First-principles data

- KSrYWO6 (F-43m): DFT-r2SCAN energy above hull 28 meV/atom, cohesive energy 6.14 eV/atom, density 5.81 g/cm³, formation energy with spin-orbit coupling -2.953 eV/atom
- Fr2RbGdCl6 (Fm-3m): r²SCAN+rVV10 volume 37 Å³/atom
- Y2Rh3Ir3B4 (P2/m): DFT-r2SCAN interband ε2 (3 eV) 15, interband ε2 (5 eV) 8.6
- Sc2AgGa3 (Pmm2): DFT-r2SCAN net magnetic moment 0.0 μB/atom